Calculated properties

Crystal  Functional  Work function [eV]  Energy of ordering [meV]  Film stress–thickness product [N/m]  W_sep [J m-2]
MgO/NiO/MgO/Pd(100) heterostructure (ε = +1.5%)  PBE+U  3.38  92.8  -15.4  0.733